Simulation summary

[DFT-HSE06] HfZrO4 (space group Pc), complex of an O vacancy and a substitutional Si impurity at the Hf site, polar orthorhombic phase, Hf and Zr in alternate (001) planes, charge +1, spin 1/2, on the O site with 2 Hf and 2 Zr at a mean 2.19 Å, about C1 symmetry, nucleus: O with 2 Zr at 2.03 to 2.18 Å and 1 Hf at 2.09 Å, 3.5 Å from the atom with the most spin (remark: this charge is never the stable one): principal component of A(¹⁷O) with the smallest absolute value = -2.94 MHz, ¹⁷O HFC principal value A_ii (second largest in magnitude) = -3.00 MHz, principal component of A(¹⁷O) with the largest absolute value = -10.6 MHz, core-polarization contribution to the ¹⁷O isotropic hyperfine coupling constant = 1.83 MHz
[r²SCAN+rVV10] w-Al0.67Sc0.33N(0001) capacitor (Mo(110) electrodes, shorted, V = 0), 8 cation planes thick, ordered alloy with zigzag chains of the rarer cation, bcc Mo strained to fit the film, abrupt single-domain model, with 1/3 N removed and 1/3 O added for each outermost cation at its top interface, polarized away from the top interface, at the interface that the polarization points away from (remark: not checked against measurements): interfacial N–Mo contact density (N in the film, Mo in the electrode) = 12.1 per nm², shortest N(film)–Mo(electrode) distance = 2.13 Å, average N–Mo contact length (N in the film, Mo in the electrode) = 2.32 Å, interfacial O–Mo contact density (O in the film, Mo in the electrode) = 1.2 per nm², shortest O(film)–Mo(electrode) distance = 2.27 Å, average O–Mo contact length (O in the film, Mo in the electrode) = 2.27 Å
[r²SCAN+rVV10] bare (-111) surface of monoclinic HfO2, C atom (bonded to 2 C and F; one of 2 alike) of intact adsorbed hexafluorobutadiene, adsorbate coverage of 0.76 per nm² (remark: at best metastable, as a reacted form is lower): shortest C–C bond length = 1.34 Å, d_max(C–C) = 1.49 Å, d_C-F = 1.36 Å, height h above the top non-H atom of the adsorbate-free slab = 1.5 Å
[DFT-r2SCAN] Er-doped polar orthorhombic ZrO2 (Pca2₁) with Er on 6.25% of cation sites and charge-compensating vacancies on 1.56% of O sites, (111) layer under equibiaxial strain of 0%, one Zr30Er2O63 special quasi-random cell, domain-wall-free switching through Pbcm with oxygen displaced across the cation layers (remark: not checked against measurements): ΔE_sw (switching barrier) = 146.3 meV per formula unit, reaction energy of polarization switching, E_final − E_initial, without dopant rearrangement = 2.4 meV per formula unit, spontaneous polarization P_s (half the switched charge along c) = 67.7 μC cm⁻²
[HSE06 on r²SCAN geometries] amorphous In-Ga oxide (In:Ga = 2:1), O atom (bonded to 2 In and 1 Ga at 1.81 to 2.28 Å), defect-free, quenched sample 8 (remark: such values missed their lab check; a learned potential made the glass): C_Q(¹⁷O) = 5.24 MHz
[HSE06-D3//r²SCAN+rVV10] CoCp(CO)2 adsorbed on fluorinated rutile TiO2(110), with 5.2 terminal F and 5.2 bridging F per nm², not dissociated, surface concentration 0.87E14 cm-2 (remark: not checked against measurements; the gap nearly closes, so it's sensitive to the cell and method; depends on the slab's thickness; the surface is metastable, as it has a lower form): energy of adsorption, negative when adsorption is favorable = -1.16 eV
[transition-state theory on HSE06//r²SCAN+rVV10 with r²SCAN+rVV10's prefactor] a single Pd adatom on Si(111), with one F on each top Si atom (remark: the same calculation in r2SCAN+rVV10 missed its lab check on barriers; the adatom is metastable, as it's lower once it enters or rearranges the surface; it lies within the top layers, so is no ordinary adatom; the saddle lies beneath the surface; an idealized termination): single-path hopping rate in the most favourable direction at 25 °C = 3.9e+07 s⁻¹, single-path hopping rate in the most favourable direction at 100 °C = 3.7e+08 s⁻¹, single-path hopping rate in the most favourable direction at 250 °C = 4.8e+09 s⁻¹, single-path hopping rate in the most favourable direction at 400 °C = 2e+10 s⁻¹
[harmonic transition-state theory on rev-vdW-DF2] the reaction Rh(acac)(cod)* → Rh(cod)* + acac* on Rh(211) precovered with 7.3 CO per nm², 1.78 nm² cell, acac: acetylacetonate, cod: 1,5-cyclooctadiene (remark: this method missed its lab check on clean surfaces' barriers; no saddle, and the path may rise further; may be too fast, as any rise to the separated fragments isn't counted): lg(k_fwd/s⁻¹) at 200 °C = 6.7, lg(k_fwd/s⁻¹) at 300 °C = 7.7, lg(k_fwd/s⁻¹) at 400 °C = 8.5, log10(s_r) at 300 °C, with s_r the reactive sticking coefficient without blocking by the layer = 0.0
[DFT-r2SCAN] Hf2Si (space group I4/mcm), complex of a Hf vacancy and N at an interstitial site: ΔV_rel, 192-site supercell = 2.5 Å3, minimum interatomic distance between the defect atom and Hf = 2.02 Å, distance from the N defect atom to the center of the vacant site = 1.79 Å
[DD-PBE0 on HSE06 geometries] MgO (space group Fm-3m), substitutional Rh impurity at the Mg site, charge 0, spin 1/2, about D4h symmetry: total net spin on magnesium atoms = 0.00 electrons, total net spin on oxygen atoms = 0.20 electrons, total net spin on rhodium atoms = 0.79 electrons
[RPBE on r²SCAN geometries] α-cristobalite SiO2(101) with 4.9 F per nm², after adding 0.6 HF per nm², recoil ejection of H from the surface, primary knock-on atom H in the topmost position, 1 H–O bond to the slab, directed along the normal toward vacuum, 1.63 nm² cell, 0 K (remark: not checked against measurements): unrelaxed removal energy of neutral H (all atoms fixed) = 5.42 eV
[rev-vdW-DF2 on r²SCAN+rVV10 geometries] amorphous sp²-bonded BN, reaction B-N + HBr → B-Br + H-N of one molecule with one B-N bond, at one 1.48 Å bond picked for a low product, with the attacked B bonded to 3 N, and the leaving N to 3 B at angles of 102° and 143° to the bond (remark: the same calculation in r2SCAN+rVV10 missed its lab check on reaction energies; the glass is a bond-switching model; other bonds change too; the molecule splits at another bond first): ΔE_rxn (vs. free molecule + empty glass, negative = favourable) = -2.00 eV
[DFT-r2SCAN] monoclinic ZrO2 (space group P21/c), N on O's site next to Y on Zr's site, charge +1, at a 3-fold site of O, C1 symmetry, local vibrational mode: the only one, mainly a stretch of O-N (remark: its lab check passed, but had no case like this): isotopic shift in harmonic frequency on replacing the defect's ¹⁴N with ¹⁵N = -17.9 1/cm, Δω_harm (¹⁶O → ¹⁸O at an O site 1.39 Å from the defect N) = -24.6 1/cm
[rev-vdW-DF2] bilayer of WSiGeN4 (N-Si-N-W-N-Ge-N from the bottom) in AbBcBbA BaAcAaB stacking, registry given bottom first, anions in caps (remark: not checked against measurements): valence band edge E_v relative to the vacuum above the top surface = -5.713 eV, E_CBM − E_vac (top side) = -4.623 eV
[harmonic transition-state theory on r²SCAN+rVV10//rev-vdW-DF2] the reaction Si2Cl6* → SiCl2SiCl3* + Cl* on Si-terminated tetragonal MoSi2(112) precovered with 6.5 Cl per nm², 1.24 nm² cell (remark: the same calculation in rev-vdW-DF2 missed its lab check on clean surfaces' barriers; the surface itself rearranges; the saddle has no imaginary mode on a rigid slab; the layer rearranges into a higher form than its reference, and a lower one may exist; may include a further rebuilding of the surface; the barrier may be too low, as DFT didn't follow the whole path; may be too fast, as any rise to the separated fragments isn't counted): lg(k_fwd/s⁻¹) at 200 °C = -5.4, lg(k_fwd/s⁻¹) at 300 °C = -2.2, lg(k_fwd/s⁻¹) at 400 °C = 0.1
[rev-vdW-DF2] dissociation AlO* → Al* + O* on Al/Ru-terminated RuAl(110) (remark: this method missed its lab check): E_a from the adsorbed reactant = 0.24 eV
[DFT-r2SCAN] amorphous indium zinc oxide with an atomic In:Zn ratio of 1:1, O atom (bonded to 2 In and 2 Zn; 3.38 Å from the defect) at interstitial H (charge -1; as H on metal; nearest metals Zn at 1.7 Å, Zn at 1.8 Å, Zn at 2.8 Å, Zn at 3.1 Å and In at 3.5 Å) (remark: such values missed their lab check; a learned potential made the glass; usually not the lowest form at this charge): C_Q(¹⁷O) = 2.03 MHz, quadrupolar asymmetry parameter η_Q = 0.73
[HSE06//r²SCAN+rVV10] GaN(10-10), with one OH on each top Ga and one H on each top N, after adsorbing 1.0 HF per nm², reaction HF(g) → HF(surface, split or whole), 0.99 nm² cell (remark: not checked against measurements; a rebuilt layer, which a real surface needn't reach): mean reaction energy between zero coverage and this coverage = -0.98 eV
[DFT-r2SCAN] NiSi2 (space group Fm-3m), substitutional Co impurity at the Si site: partial charge on cobalt from Bader analysis = -0.11 e, magnetic moment on the Co atom = 0 μB, defect relaxation volume = -8.4 Å3, closest Co-Si contact = 2.48 Å, closest Co-Ni contact = 2.52 Å
[harmonic transition-state theory on RPBE//rev-vdW-DF2] surface reaction CH3OH* → CH2OH* + H* over Ru(10-15) at a Me-amd coverage of 2.4 per nm², 1.69 nm² cell, Me-amd: N,N'-dimethylacetamidinate (remark: the reactant is unbound in this method, so this means little): lg(k_fwd/s⁻¹) at 200 °C = 5.2, lg(k_fwd/s⁻¹) at 300 °C = 6.4, lg(k_fwd/s⁻¹) at 400 °C = 7.3
[r²SCAN+rVV10] β-Si3N4(0001) covered with NH2 (6.0 nm⁻²) and NH (6.0 nm⁻²), band of the umbrella of CH3 bonded to N (2 modes per cell) at the reacting site after the step N-H* + Mo(NtBu)2(NMe2)2 → N-Mo(NtBu)2(NMe2)* + HNMe2, computational cell 1.5 nm² in area (remark: not checked against measurements; the product may have lower forms): integrated IR absorption intensity per cell, polarised along the surface normal = 0.0 km/mol
[ωB97M-V/SMD//B3LYP-D4] Si–Ge bond cleavage in Si(GeH3)(OH)2-GeH3 (a cluster model of SiGe) by HF in aqueous solution, plus 6 explicit H2O, etchant conc. 1 M, proceeding associatively (remark: this method missed its lab check): electronic complexation energy (reactant complex minus separated reactants) = -54.1 kJ/mol, electronic energy of TS1 (Si–F bond formation) relative to the isolated reactants = -19.9 kJ/mol, electronic energy ΔE of the first intermediate (an adduct) with the separated reactants as zero = -40.5 kJ/mol, electronic energy change from the isolated reactants to transition state 2 (Si-Ge bond dissociation) = -26.2 kJ/mol, electronic energy of the bond-cleaved second intermediate (new substituent at the center) measured from the reactants at infinite separation = -36.0 kJ/mol, electronic energy change from the separated reactants to transition state 3 (hydrogen transfer) = -17.8 kJ/mol
[CCSD(T)//ωB97X-D3(BJ)] dissociative electron attachment to gas-phase Ru(CO)3(PH3) producing Ru(CO)2(PH3)⁻ and CO (remark: not checked against measurements; some of this molecule's thresholds have a large triples correction): thermodynamic threshold energy at 0 K = 0.49 eV
[r²SCAN+rVV10//rev-vdW-DF2] reaction Al(CH3)2(Cp)* → Al(CH3)(Cp)* + CH3* on Al/Cu-terminated θ-CuAl2(101) (remark: this method puts whole depositions too far uphill): energy of reaction with all species adsorbed separately = -0.24 eV